{"formula": "VPtSe3Te", "case": "I atom occupying a Se lattice site (site 3 of 3) in a sheet, doped with 5.56% iodine", "xc": "r2SCAN", "mean density of states in a window of roughly ±0.4 eV centred on E_F [states/eV per atom]": 0.225, "spin polarisation near the Fermi level [%]": 37.16, "total magnetic moment per cell [μ_B]": 6.697, "largest on-site spin moment [μ_B]": 1.345}